Relaxed structures from a DFT study of these cases:
- an N vacancy with added H and F near the interface of Si3N4 on the polar faces of GaN
- an N vacancy near the interface of Si3N4 on the polar faces of GaN

They can include metastable forms and reference structures, such as a clean host or a free molecule. Learned potentials proposed many of the starting structures, and made any amorphous part.

A periodic cell (FGa75H22N145Si50, charge +1), relaxed in HSE06:
293
Lattice="11.4786 0 0 -0.4415 11.4701 0 -0.2932 -0.2245 23.9293" pbc="T T T"
H 7.27 10.275 0.029
N 10.164 1.223 0.447
N 0.03 6.626 0.543
N 9.185 4.399 0.686
N 6.997 1.953 0.814
N 3.839 2.708 0.839
N 0.764 3.561 0.835
N 6.132 4.974 0.765
N 2.169 8.851 0.849
N 10.542 9.628 0.8
N 4.305 11.081 0.781
N 1.688 0.423 0.865
N 3.055 5.772 0.887
N 8.309 7.35 0.935
N 5.269 8.074 0.905
N 7.425 10.391 1.018
Ga 8.742 2.489 1.249
Ga 9.237 10.962 1.331
Ga 6.535 0.257 1.45
Ga 0.407 1.674 1.361
Ga 5.693 3.162 1.404
Ga 10.955 4.871 1.415
Ga 4.753 6.258 1.418
Ga 1.781 7.024 1.375
Ga 10.137 7.834 1.36
Ga 0.842 10.174 1.406
Ga 3.378 0.894 1.456
Ga 2.584 4.078 1.467
Ga 7.847 5.554 1.459
Ga 3.92 9.33 1.502
Ga 7.002 8.605 1.572
N 0.36 1.732 3.341
N 8.805 2.486 3.265
N 10.976 4.827 3.337
N 10.109 7.835 3.323
N 9.225 10.92 3.314
N 6.541 0.176 3.407
N 3.479 0.934 3.408
N 5.656 3.244 3.364
N 2.574 3.992 3.41
N 7.879 5.535 3.381
N 4.816 6.312 3.389
N 1.691 7.081 3.364
N 3.915 9.351 3.424
N 0.815 10.11 3.381
N 7.008 8.599 3.475
Ga 7.018 1.98 3.944
Ga 1.686 0.44 3.986
Ga 10.099 1.22 3.992
Ga 3.903 2.721 4.021
Ga 0.807 3.5 3.995
Ga 9.222 4.249 3.964
Ga 6.099 5.014 4.003
Ga 3.026 5.798 3.979
Ga -0.052 6.594 4.028
Ga 8.356 7.321 4.021
Ga 2.128 8.851 4.03
Ga 10.533 9.628 3.996
Ga 7.462 10.409 4.022
Ga 5.238 8.074 4.069
Ga 4.35 11.145 4.058
N 7.014 1.965 5.92
N 9.236 4.243 5.911
N 6.103 5.01 5.941
N 1.692 0.441 5.965
N 10.105 1.197 5.959
N 3.901 2.726 5.972
N 0.819 3.497 5.955
N 3.023 5.797 5.951
N -0.068 6.578 5.983
N 8.347 7.317 5.965
N 5.244 8.085 6.011
N 2.14 8.863 5.984
N 10.531 9.616 5.967
N 7.463 10.384 5.983
N 4.349 11.144 6.005
Ga 7.885 5.508 6.508
Ga 6.568 0.189 6.593
Ga 3.451 0.951 6.613
Ga 0.388 1.719 6.617
Ga 8.771 2.466 6.563
Ga 5.675 3.219 6.566
Ga 2.586 4.014 6.591
Ga 10.99 4.776 6.578
Ga 4.789 6.287 6.589
Ga 1.716 7.075 6.598
Ga 10.085 7.852 6.643
Ga 7.026 8.591 6.612
Ga 3.906 9.358 6.617
Ga 0.815 10.136 6.622
Ga 9.225 10.891 6.621
N 7.87 5.45 8.414
N 8.772 2.452 8.518
N 5.661 3.197 8.519
N 11.013 4.787 8.539
N 4.798 6.282 8.546
N 6.56 0.17 8.559
N 3.454 0.954 8.574
N 0.403 1.723 8.599
N 2.592 4.018 8.559
N 1.723 7.084 8.55
N 10.062 7.869 8.625
N 7.038 8.576 8.584
N 3.909 9.345 8.567
N 0.824 10.138 8.603
N 9.228 10.889 8.595
Ga 9.232 4.247 9.068
Ga 6.115 4.973 9.105
Ga -0.052 6.6 9.135
Ga 5.255 8.069 9.139
Ga 10.104 1.212 9.19
Ga 7.001 1.963 9.162
Ga 3.901 2.738 9.202
Ga 0.851 3.512 9.228
Ga 3.029 5.798 9.197
Ga 8.291 7.194 9.217
Ga 2.146 8.856 9.22
Ga 7.456 10.381 9.196
Ga 4.331 11.137 9.169
Ga 1.72 0.441 9.276
Ga 10.556 9.666 9.293
N 9.246 4.309 11.007
N 10.086 1.268 11.133
N 6.999 1.997 11.137
N 6.143 4.956 11.072
N -0.019 6.665 11.073
N 5.269 8.064 11.096
N 4.288 11.11 11.116
N 3.91 2.778 11.167
N 0.854 3.563 11.234
N 3.057 5.822 11.158
N 2.162 8.85 11.191
N 7.413 10.51 11.174
N 1.767 0.493 11.266
Ga 7.929 5.727 11.29
F 8.655 8.33 11.283
N 10.685 9.873 11.359
Ga 10.974 4.885 11.619
Ga 6.464 0.238 11.719
Ga 8.779 2.573 11.67
Ga 4.864 6.242 11.7
Ga 3.931 9.304 11.743
Ga 0.372 1.748 11.84
Ga 5.677 3.233 11.759
Ga 1.741 7.056 11.828
Ga 6.865 8.806 11.801
Ga 3.526 1.005 11.852
Ga 2.628 4.071 11.919
Ga 10.443 8.069 11.861
Ga 9.153 11.045 11.874
Ga 1.028 10.203 12.025
H 0.218 1.552 13.383
N 6.1 -0.006 13.55
H 3.831 1.153 13.457
N 8.908 2.97 13.531
N 8.106 5.844 13.537
N 10.773 5.225 13.56
N 5.155 6.053 13.615
N 6.979 8.283 13.602
H 7.108 5.653 13.701
N 1.403 7.147 13.75
N 10.038 7.825 13.662
N 4.061 8.655 13.749
N 2.958 4.322 13.804
N 9.02 0.02 13.947
N 5.57 3.124 13.866
H -0.059 4.535 13.991
Si 9.173 4.572 14.031
N 1.595 9.84 13.977
H 6.546 3.327 14.1
H 4.278 9.587 14.135
Si 8.439 7.526 14.154
Si 5.483 7.606 14.223
Si -0.191 6.822 14.307
Si 4.56 4.625 14.373
H 0.451 2.679 14.451
Si 2.384 8.355 14.504
H 9.32 11.009 14.504
Si 5.553 1.321 14.565
Si 6.951 11.207 14.633
Si 8.817 1.735 14.709
N 0.541 3.441 15.127
N 7.235 1.395 15.27
Si 2.172 3.931 15.271
Si 0.899 10.618 15.265
N 1.507 0.827 15.507
N 9.195 4.366 15.701
N 10.672 10.657 15.677
N 3.359 2.751 15.837
N 4.638 0.462 15.902
N 10.094 1.863 15.888
N 5.695 7.653 15.92
N 8.473 7.885 15.855
N 6.579 10.184 15.925
N -0.391 6.781 16.031
N 4.705 4.832 16.097
Si 10.602 3.484 16.154
N 2.804 8.048 16.181
Si -0.115 0.818 16.283
Si 3.009 1.191 16.282
H 9.048 5.149 16.324
N 1.946 5.263 16.411
Si 7.032 8.608 16.455
Si 9.809 7.593 16.916
Si 4.374 7.934 16.922
N 1.288 10.041 16.898
Si 5.263 10.876 16.927
Si 4.524 3.337 16.988
H 6.4 2.045 17.064
Si 3.443 5.395 17.216
Si 0.491 5.746 17.176
Si -0.366 10.212 17.303
N 4.242 9.583 17.529
N 11.047 4.219 17.602
Si 2.506 9.174 17.611
N 5.673 2.346 17.716
H 6.807 6.058 17.844
N 2.58 1.366 17.924
N 10.305 8.923 17.94
N -0.158 0.329 17.998
N 9.393 6.438 18.09
N 4.064 6.699 18.108
N 6.837 0.124 18.175
N 3.492 4.002 18.204
N 7.085 8.774 18.158
H 2.05 0.619 18.344
N 0.597 6.749 18.593
H 8.704 2.15 18.743
Si 7.923 5.996 18.803
Si 2.674 2.729 18.948
Si 7.363 10.37 18.886
N 9.644 2.212 19.12
Si 10.051 3.89 19.053
Si 5.888 1.28 19.159
N 8.351 4.431 19.338
N 2.104 8.847 19.334
Si 10.36 0.691 19.427
Si 10.562 6.513 19.384
N 8.975 10.678 19.496
Si 10.104 9.302 19.646
Si 6.501 8.128 19.728
Si 4.276 6.277 19.835
Si 1.599 7.266 19.945
N 4.975 -0.073 19.953
N 1.304 3.031 19.971
N 3.83 2.283 20.111
N 10.93 4.975 20.071
N 5.423 4.902 20.179
N 2.561 5.862 20.27
N 7.495 6.86 20.252
N 9.889 7.776 20.318
N 4.893 7.927 20.271
N 6.638 9.757 20.319
N 6.4 2.482 20.361
Si 7.108 4.048 20.443
N 2.138 0.321 20.499
Si 1.124 4.657 20.618
N -0.029 9.893 20.588
Si 1.716 10.065 20.58
Si 3.772 0.724 20.804
Si 4.897 3.361 20.762
Si 4.779 9.741 20.806
N 10.99 0.934 21.137
Si 1.13 1.599 21.056
H -0.385 10.706 21.104
N 0.69 7.36 21.548
Si 8.689 7.372 21.476
H 0.145 8.219 21.501
N 3.137 9.888 21.668
Si 7.258 10.094 21.921
N 8.368 0.278 22.154
N 7.363 4.301 22.176
N 0.769 4.826 22.323
N 8.195 8.742 22.323
N 4.516 3.626 22.416
N 9.544 6.023 22.361
N 5.527 10.145 22.401
H 7.568 0.821 22.495
N 4.071 0.933 22.477
Si 9.807 1.251 22.512
N 1.675 2.298 22.538
N 10.121 3.026 22.526
H 5.486 6.111 22.567
Si -0.17 6.231 22.65
Si 8.969 4.39 22.841
Si 5.784 4.715 22.945
Si 3.425 2.399 23.049
Si 0.378 3.347 23.045
Si 4.051 10.823 22.962
H 10.184 9.391 23.711
H 5.017 7.906 23.817
H 1.929 8.631 23.759
H 7.965 7.284 23.856

A periodic cell (FGa75H22N145Si50, net moment 1 μB), relaxed in HSE06:
293
Lattice="11.4786 0 0 -0.4415 11.4701 0 -0.2932 -0.2245 23.9293" pbc="T T T"
H 7.266 10.272 0.023
N 10.166 1.221 0.437
N 0.032 6.626 0.535
N 9.184 4.399 0.678
N 6.996 1.952 0.802
N 3.838 2.707 0.834
N 0.764 3.56 0.83
N 6.133 4.973 0.761
N 2.17 8.85 0.841
N 10.543 9.627 0.791
N 4.305 11.08 0.777
N 1.689 0.421 0.852
N 3.057 5.771 0.874
N 8.308 7.35 0.928
N 5.269 8.072 0.898
N 7.424 10.39 1.01
Ga 8.741 2.487 1.248
Ga 9.238 10.96 1.327
Ga 6.537 0.257 1.449
Ga 0.407 1.672 1.358
Ga 5.694 3.159 1.403
Ga 10.954 4.87 1.414
Ga 4.753 6.257 1.417
Ga 1.782 7.023 1.371
Ga 10.137 7.833 1.357
Ga 0.843 10.174 1.402
Ga 3.376 0.893 1.455
Ga 2.584 4.08 1.465
Ga 7.849 5.555 1.457
Ga 3.921 9.329 1.499
Ga 7.002 8.604 1.569
N 0.361 1.732 3.334
N 8.804 2.487 3.258
N 10.976 4.826 3.332
N 10.11 7.834 3.316
N 9.226 10.92 3.306
N 6.542 0.177 3.402
N 3.48 0.934 3.402
N 5.657 3.243 3.359
N 2.575 3.993 3.404
N 7.879 5.536 3.376
N 4.816 6.311 3.385
N 1.692 7.08 3.356
N 3.917 9.351 3.418
N 0.816 10.11 3.374
N 7.008 8.598 3.47
Ga 7.019 1.98 3.947
Ga 1.686 0.44 3.987
Ga 10.099 1.22 3.988
Ga 3.903 2.721 4.02
Ga 0.808 3.499 3.994
Ga 9.222 4.249 3.964
Ga 6.1 5.014 4.003
Ga 3.026 5.798 3.982
Ga -0.051 6.593 4.025
Ga 8.357 7.322 4.021
Ga 2.129 8.85 4.028
Ga 10.534 9.628 3.994
Ga 7.464 10.409 4.021
Ga 5.239 8.073 4.069
Ga 4.35 11.145 4.057
N 7.015 1.966 5.919
N 9.238 4.243 5.91
N 6.104 5.011 5.94
N 1.694 0.442 5.961
N 10.106 1.198 5.952
N 3.902 2.727 5.97
N 0.821 3.498 5.952
N 3.026 5.797 5.95
N -0.064 6.577 5.978
N 8.348 7.316 5.961
N 5.245 8.085 6.009
N 2.143 8.862 5.979
N 10.533 9.616 5.962
N 7.465 10.384 5.98
N 4.351 11.145 6.002
Ga 7.888 5.508 6.509
Ga 6.571 0.19 6.594
Ga 3.452 0.952 6.615
Ga 0.388 1.719 6.617
Ga 8.774 2.466 6.564
Ga 5.677 3.22 6.568
Ga 2.587 4.014 6.595
Ga 10.992 4.777 6.579
Ga 4.79 6.288 6.591
Ga 1.717 7.076 6.599
Ga 10.088 7.851 6.642
Ga 7.028 8.591 6.613
Ga 3.907 9.359 6.618
Ga 0.817 10.137 6.623
Ga 9.227 10.892 6.621
N 7.87 5.449 8.415
N 8.773 2.454 8.52
N 5.661 3.2 8.521
N 11.014 4.79 8.541
N 4.799 6.286 8.548
N 6.563 0.173 8.56
N 3.456 0.957 8.578
N 0.403 1.727 8.598
N 2.595 4.02 8.563
N 1.725 7.085 8.552
N 10.062 7.868 8.621
N 7.039 8.577 8.584
N 3.911 9.347 8.569
N 0.829 10.141 8.603
N 9.231 10.891 8.594
Ga 9.234 4.247 9.07
Ga 6.115 4.975 9.105
Ga -0.051 6.604 9.138
Ga 5.258 8.073 9.143
Ga 10.106 1.213 9.192
Ga 7.003 1.964 9.165
Ga 3.904 2.741 9.207
Ga 0.852 3.513 9.231
Ga 3.03 5.8 9.2
Ga 8.295 7.195 9.216
Ga 2.146 8.858 9.223
Ga 7.46 10.382 9.196
Ga 4.335 11.139 9.168
Ga 1.719 0.445 9.279
Ga 10.56 9.665 9.294
N 9.246 4.311 11.012
N 10.088 1.274 11.136
N 7.001 2.001 11.143
N 6.148 4.964 11.073
N -0.016 6.666 11.078
N 5.272 8.068 11.103
N 4.292 11.115 11.121
N 3.918 2.783 11.18
N 0.856 3.566 11.24
N 3.06 5.823 11.164
N 2.167 8.851 11.198
N 7.419 10.513 11.174
N 1.774 0.501 11.286
Ga 7.934 5.733 11.283
F 8.651 8.325 11.316
N 10.69 9.879 11.363
Ga 10.976 4.887 11.619
Ga 6.473 0.238 11.72
Ga 8.781 2.575 11.675
Ga 4.867 6.247 11.701
Ga 3.933 9.308 11.748
Ga 3.537 1.009 11.838
Ga 0.37 1.752 11.846
Ga 5.689 3.244 11.769
Ga 1.744 7.058 11.83
Ga 6.864 8.819 11.811
Ga 2.627 4.073 11.922
Ga 10.45 8.077 11.863
Ga 9.161 11.047 11.879
Ga 1.031 10.205 12.033
H 0.202 1.577 13.391
N 6.096 -0.038 13.545
H 3.96 1.205 13.509
N 8.904 2.973 13.539
N 8.108 5.849 13.543
N 10.773 5.226 13.565
N 5.152 6.059 13.619
N 6.978 8.284 13.612
H 7.108 5.657 13.699
N 10.042 7.825 13.668
N 2.958 4.319 13.81
N 1.407 7.144 13.758
N 4.061 8.652 13.763
N 5.575 3.149 13.858
N 9.003 0.033 13.971
H -0.06 4.535 13.993
Si 9.171 4.574 14.032
N 1.604 9.836 13.995
H 6.547 3.332 14.115
H 4.278 9.588 14.14
Si 8.441 7.528 14.154
Si 5.483 7.608 14.228
Si -0.19 6.822 14.309
H 0.444 2.681 14.449
Si 4.566 4.626 14.369
Si 5.475 1.3 14.514
Si 2.387 8.351 14.514
H 9.305 11.017 14.514
Si 6.933 11.221 14.644
Si 8.79 1.74 14.718
N 0.54 3.436 15.134
N 7.195 1.404 15.257
Si 2.173 3.925 15.272
Si 0.898 10.614 15.273
N 1.499 0.825 15.511
N 9.194 4.371 15.704
N 10.671 10.651 15.685
N 3.356 2.74 15.839
N 4.618 0.437 15.909
N 10.079 1.864 15.897
N 5.696 7.649 15.928
N 8.475 7.888 15.858
N 6.57 10.184 15.931
N -0.39 6.78 16.035
N 4.704 4.825 16.097
Si 10.597 3.482 16.155
N 2.803 8.042 16.194
Si -0.126 0.817 16.28
Si 3.002 1.18 16.288
H 9.055 5.157 16.324
N 1.947 5.256 16.416
Si 7.031 8.61 16.454
Si 9.81 7.595 16.916
Si 4.375 7.929 16.929
N 1.29 10.046 16.912
Si 5.253 10.871 16.928
H 6.379 2.02 17.039
Si 4.524 3.329 16.983
Si 3.446 5.388 17.216
Si 0.491 5.742 17.176
Si -0.365 10.214 17.31
N 4.244 9.573 17.544
N 11.043 4.217 17.603
Si 2.506 9.17 17.615
N 5.671 2.333 17.708
H 6.806 6.058 17.842
N 2.572 1.363 17.928
N 10.308 8.922 17.944
N -0.163 0.33 17.999
N 9.392 6.439 18.091
N 4.067 6.691 18.111
N 6.839 0.12 18.175
N 3.496 3.995 18.203
N 7.088 8.771 18.159
H 2.037 0.62 18.348
N 0.597 6.745 18.595
H 8.711 2.146 18.715
Si 7.922 5.996 18.8
Si 2.671 2.728 18.947
Si 7.363 10.366 18.884
N 9.636 2.211 19.123
Si 10.048 3.889 19.052
Si 5.893 1.276 19.152
N 8.347 4.43 19.333
N 2.102 8.842 19.339
Si 10.356 0.691 19.427
Si 10.561 6.512 19.384
N 8.974 10.675 19.498
Si 10.104 9.301 19.648
Si 6.5 8.126 19.727
Si 4.276 6.274 19.835
N 4.973 -0.071 19.95
Si 1.599 7.262 19.947
N 1.297 3.03 19.965
N 3.818 2.285 20.118
N 10.925 4.973 20.07
N 5.423 4.9 20.176
N 2.561 5.858 20.27
N 7.494 6.858 20.25
N 9.889 7.775 20.318
N 4.893 7.924 20.272
N 6.635 9.755 20.317
N 6.396 2.481 20.354
Si 7.106 4.046 20.438
N 2.136 0.317 20.499
Si 1.12 4.654 20.616
N -0.03 9.891 20.591
Si 1.716 10.062 20.581
Si 3.77 0.725 20.802
Si 4.894 3.359 20.759
Si 4.778 9.742 20.803
N 10.989 0.933 21.132
Si 1.129 1.598 21.052
H -0.385 10.707 21.103
N 0.69 7.357 21.546
Si 8.688 7.37 21.475
H 0.146 8.217 21.5
N 3.137 9.887 21.666
Si 7.257 10.095 21.917
N 8.366 0.279 22.148
N 7.363 4.298 22.17
N 0.767 4.824 22.319
N 8.193 8.742 22.316
N 4.516 3.625 22.412
N 9.542 6.022 22.356
N 5.526 10.146 22.396
H 7.569 0.818 22.502
N 4.071 0.932 22.473
Si 9.807 1.249 22.512
N 1.675 2.299 22.532
N 10.121 3.026 22.519
H 5.489 6.107 22.561
Si -0.171 6.23 22.65
Si 8.969 4.388 22.838
Si 5.786 4.712 22.944
Si 3.425 2.398 23.046
Si 0.376 3.345 23.042
Si 4.051 10.824 22.961
H 10.186 9.391 23.702
H 7.963 7.283 23.849
H 5.017 7.903 23.81
H 1.931 8.63 23.751
